First-principles data

Task: estimate the r2SCAN on r2SCAN+rVV10 geometries result for a freestanding (001)-oriented antipolar Pbca Hf0.5Zr0.5O2 thin film with a thickness of 6 cation layers (hkl for a, b, c = 10.0, 5.2, 5.1 Å, Hf and Zr on alternating planes, no adsorbates, 2 La_Hf and 1 V_O in each 53 Å² surface cell, dopants in the first subsurface cation layer) (remark: not checked against measurements).
Answer: solution energy (taking up hexagonal La2O3 and giving off monoclinic HfO2) -0.292 eV per La and change on doping in the vacuum-level step (face near the dopants minus far face) 1.29 eV